DFT results

- rhombohedral Si₂GeSn (112̄0) in R3m, rhombohedral, 10.2 Å film, hydrogen-capped: DFT-PBE electron affinity 3.55 eV